With RPBE against the same mixture, we obtain for InCdAgS3 [P1, no. 1] (compare: mixture) an energy in RPBE above the mixture of its competing phases of 12 meV per atom.

Calculations on CrOCl [Pmmn, no. 59] (compare: mixture) with RPBE against the same mixture yield an energy in RPBE above the mixture of its competing phases of 8 meV per atom.

Calculations on SnZrNi2 [Fm-3m, no. 225] (compare: mixture) with RPBE against the same mixture yield an energy in RPBE above the mixture of its competing phases of 50 meV per atom.

Calculations on PrNiH3 [Cmcm] (compare: mixture) with RPBE against the same mixture yield an energy in RPBE above the mixture of its competing phases of 45 meV per atom.